Computed values

DFT (r2SCAN) gives Co7Nd5BH9 [P4/nmm] (remark: 4f moments left out; the magnetic order is undecided) a magnetization M of 0.57 μB per atom.

r²SCAN+U gives Mo4AlLiO8 [Pmc21] a calculated minimum vertical gap between the valence and conduction bands of 3.25 eV.

DFT (r2SCAN) gives InAuZn3O5 [P3m1] a magnetization M of 0.00 μB per atom.

HSE06 fit to orders predicts that Co2FeSbO6 [R3] (transition: Curie) has a T_C^MFA (HSE06 total-energy mapping) of 242 K, a Weiss temperature θ from exchange constants fitted to HSE06 spin-configuration energies of -150 K, a magnon bandwidth from HSE06 energy mapping of 42 meV and a spin stiffness D (HSE06, fit to magnetic orderings) of 99 meV Å².

DFT (r2SCAN) gives Tc4WTaZr4C5 [P4mm] a formation enthalpy of -0.61 eV/atom.

DFT (r2SCAN) gives the (102) surface of Mg3Nb15Sn2 [P-4m2] a γ_surf of 1.95 J/m².

DD-r²SCANH with spin-orbit coupling predicts that α-Bi5O7I has a difference between the lowest direct and fundamental band gaps (E_dir − E_g) in DD-r2SCANH of 0.11 eV.

r²SCAN+rVV10 gives In2GeSe5 [Pc] a mass density of 5.06 g/cm3, an energy relative to competing phases of 14 meV atom⁻¹ and a cohesion energy of 3.38 eV/atom.